Simulation summary

- tetragonal Ta-Ni compound Ta₃Ni₂ (space group I4/mmm, #139): DFT (PBEsol) (remark: doubtful: it relaxed to a cell whose proportions differ from the given one's by over 8%) D(E) averaged from about 0.4 eV below to about 0.4 eV above E_F 0.803 states/eV per atom